Calculated properties

Ni3O4 (Cmmm), start: r²SCAN
functional: G0W0@r2SCAN
G0W0 quasiparticle band gap (r2SCAN starting point): 1.28 eV
minimum spin-conserving direct band gap (r2SCAN+G0W0): 1.28 eV
CBM exchange splitting ΔEex (G₀W₀/r²SCAN): 0.00 eV
valence band edge spin splitting (G0W0 on r2SCAN): 0.00 eV

V2SiO4 (Fd-3m), start: r²SCAN
functional: G0W0@r2SCAN
G0W0 quasiparticle band gap (r2SCAN starting point): 2.38 eV
minimum spin-conserving direct band gap (r2SCAN+G0W0): 2.38 eV
CBM exchange splitting ΔEex (G₀W₀/r²SCAN): 0.00 eV
valence band edge spin splitting (G0W0 on r2SCAN): 0.00 eV

VO (Pmmn, no. 59), start: r²SCAN
functional: G0W0@r2SCAN
G0W0 quasiparticle band gap (r2SCAN starting point): 2.38 eV
minimum spin-conserving direct band gap (r2SCAN+G0W0): 2.57 eV
CBM exchange splitting ΔEex (G₀W₀/r²SCAN): 0.00 eV
valence band edge spin splitting (G0W0 on r2SCAN): 0.00 eV

MnGeO₄ (Pmma, no. 51), start: r²SCAN
functional: G0W0@r2SCAN
G0W0 quasiparticle band gap (r2SCAN starting point): 1.67 eV
minimum spin-conserving direct band gap (r2SCAN+G0W0): 1.78 eV
CBM exchange splitting ΔEex (G₀W₀/r²SCAN): 0.41 eV
valence band edge spin splitting (G0W0 on r2SCAN): 0.10 eV

rock-salt CoO (Fm3̄m, no. 225), start: r²SCAN
functional: G0W0@r2SCAN
G0W0 quasiparticle band gap (r2SCAN starting point): 2.01 eV
minimum spin-conserving direct band gap (r2SCAN+G0W0): 2.58 eV
CBM exchange splitting ΔEex (G₀W₀/r²SCAN): 0.00 eV
valence band edge spin splitting (G0W0 on r2SCAN): 0.00 eV

Ni₂MoO₄ (Fd3̄m, no. 227), start: r²SCAN
functional: G0W0@r2SCAN
G0W0 quasiparticle band gap (r2SCAN starting point): 1.28 eV
minimum spin-conserving direct band gap (r2SCAN+G0W0): 1.36 eV
CBM exchange splitting ΔEex (G₀W₀/r²SCAN): 0.74 eV
valence band edge spin splitting (G0W0 on r2SCAN): 1.37 eV

bunsenite (NiO), start: r²SCAN
functional: G0W0@r2SCAN
G0W0 quasiparticle band gap (r2SCAN starting point): 3.66 eV
minimum spin-conserving direct band gap (r2SCAN+G0W0): 4.00 eV
CBM exchange splitting ΔEex (G₀W₀/r²SCAN): 0.00 eV
valence band edge spin splitting (G0W0 on r2SCAN): 0.00 eV
observed: band gap = 3.7 eV (rock salt)